Simulation summary

With DFT (r2SCAN), we obtain for substitutional As on the Si site at the TiSi(111)/Si(001) interface (areal density 1.12 × 10¹⁴ cm⁻²) (remark: an idealized interface; this method failed its lab check) an n-type Schottky barrier height of 0.37 eV and a valence-band Schottky barrier of 0.41 eV.
Calculations on the NiSi/β-Ga2O3(010) interface with r2SCAN with HSE06 band edges (remark: this method failed its lab check) yield a Schottky barrier height for electrons of 0.55 eV and a Schottky barrier height for holes of 3.64 eV.
With r2SCAN with HSE06 band edges, we obtain for Sc2Sb on c-BN(001) (remark: this method failed its lab check) a Schottky barrier height for electrons of 3.13 eV and a Schottky barrier height for holes of 2.65 eV.
Calculations on PdBi2/MoS2 monolayer with r2SCAN+rVV10 with HSE06 band edges (remark: this method failed a lab check: a barrier's change between two contacts, against spectra) yield a Schottky barrier height for electrons of 0.235 eV and a Schottky barrier height for holes of 1.843 eV.
Calculations on the Au3In/GaAs(100) interface with r2SCAN with HSE06 band edges (remark: this method failed its lab check) yield a Schottky barrier height for electrons of 0.81 eV and a Schottky barrier height for holes of 0.41 eV.
With r2SCAN+rVV10 with HSE06 band edges, we obtain for the LaCu2(0001)/Zr2N2S(0001) interface (remark: this method failed a lab check: a barrier's change between two metals on one substrate) a Schottky barrier height for electrons of -0.22 eV and a Schottky barrier height for holes of 1.66 eV.
Calculations on the TiSi2(111) [Fddd]/YScO3(001) interface with r2SCAN+rVV10 with HSE06 band edges (remark: this method failed a lab check: a barrier's change between two metals on one substrate) yield a Schottky barrier height for electrons of 2.61 eV and a Schottky barrier height for holes of 3.69 eV.
With DFT (r2SCAN), we obtain for NiAl(001)/GaAs(001) interface with Ge substituted for Ga (areal density 1.56 × 10¹⁴ cm⁻²) (remark: an idealized interface; this method failed its lab check on Si and Ge) an n-type Schottky barrier height of 0.11 eV and a valence-band Schottky barrier of 0.85 eV.
Calculations on Fd-3m HfW2(111) on R-3 CrBr3(0001) with r2SCAN+rVV10 with HSE06 band edges (remark: this method failed a lab check: a barrier's change between two metals on one substrate) yield a Schottky barrier height for electrons of 1.09 eV and a Schottky barrier height for holes of 1.91 eV.
Calculations on Mg on AlN(10-10) with r2SCAN with HSE06 band edges (remark: this method failed its lab check) yield a Schottky barrier height for electrons of 2.77 eV and a Schottky barrier height for holes of 2.84 eV. In experiments on Mg on AlN, the Schottky barrier for electrons is 1.64 eV (film, counter-electrode).
With r2SCAN+rVV10 with HSE06 band edges, we obtain for the LaMg(110)/RuSi(110) interface (remark: this method failed a lab check: a barrier's change between two metals on one substrate) a Schottky barrier height for electrons of 0.45 eV and a Schottky barrier height for holes of 0.25 eV.
Calculations on P-3m1 TiTe2(0001) on R-3 CrI3(0001) with r2SCAN+rVV10 with HSE06 band edges (remark: this method failed a lab check: a barrier's change between two metals on one substrate) yield a Schottky barrier height for electrons of 0.51 eV and a Schottky barrier height for holes of 0.97 eV.
Calculations on the interface between Pt(111) and ZrO2(100) (polar orthorhombic hafnia structure) with r2SCAN+rVV10 with HSE06 band edges yield a Schottky barrier height for electrons of 2.03 eV.
Calculations on the TaB(010)/orthorhombic BaTiO3(100) interface with r2SCAN+rVV10 with HSE06 band edges (remark: this method failed a lab check: a barrier's change between two metals on one substrate) yield a Schottky barrier height for electrons of 0.22 eV and a Schottky barrier height for holes of 3.30 eV.
With r2SCAN with HSE06 band edges, we obtain for the NiSi/Si(111) interface, with interfacial Li (remark: this method failed its lab check) a Schottky barrier height for electrons of 0.50 eV and a Schottky barrier height for holes of 0.62 eV.
With r2SCAN+rVV10 with HSE06 band edges, we obtain for the Zr3AlN(010)/In2Si2O7(010) interface (remark: this method failed a lab check: a barrier's change between two metals on one substrate) a Schottky barrier height for electrons of 0.30 eV and a Schottky barrier height for holes of 4.48 eV.
With r2SCAN with HSE06 band edges, we obtain for the ReSi/diamond(100) interface (remark: this method failed its lab check) a Schottky barrier height for electrons of 4.69 eV and a Schottky barrier height for holes of 0.60 eV.
With r2SCAN+rVV10 with HSE06 band edges, we obtain for TaN(110)/ZrSe3 monolayer (remark: the sheet didn't stay whole; this method failed a lab check: a barrier's change between two contacts, against spectra) a Schottky barrier height for electrons of 0.157 eV and a Schottky barrier height for holes of 1.067 eV.
Calculations on the ErSi/Si(100) interface, with interfacial Ag with r2SCAN with HSE06 band edges (remark: this method failed its lab check; 4f levels left out) yield a Schottky barrier height for electrons of 0.38 eV and a Schottky barrier height for holes of 0.74 eV.
Calculations on H as an interstitial at the interface of ZrB2(0001) on GaN(0001) (2.85×10¹⁴ per cm²) with DFT (r2SCAN) (remark: the cell has a built-in field; a lone dopant may differ; an idealized interface; this method failed its lab check on Si and Ge) yield an n-type Schottky barrier height of 0.87 eV and a valence-band Schottky barrier of 1.48 eV.
Calculations on Pt3Sn(111) on ZrO2(110) (polar orthorhombic hafnia structure) with r2SCAN+rVV10 with HSE06 band edges yield a Schottky barrier height for electrons of 2.70 eV.
Calculations on the Ru2B3(10-10)/MgF2(110) interface with r2SCAN+rVV10 with HSE06 band edges (remark: this method failed a lab check: a barrier's change between two metals on one substrate) yield a Schottky barrier height for electrons of 2.61 eV and a Schottky barrier height for holes of 7.02 eV.
With r2SCAN+rVV10 with HSE06 band edges, we obtain for AuIn2(111)/PdSe2 monolayer (remark: the sheet didn't stay whole; this method failed a lab check: a barrier's change between two contacts, against spectra) a Schottky barrier height for electrons of 0.721 eV and a Schottky barrier height for holes of 1.524 eV.
With r2SCAN+rVV10 with HSE06 band edges, we obtain for Pm-3m Sc3InN(100) on Fddd Ag2SeO4(001) (remark: this method failed a lab check: a barrier's change between two metals on one substrate) a Schottky barrier height for electrons of 0.51 eV and a Schottky barrier height for holes of 1.53 eV.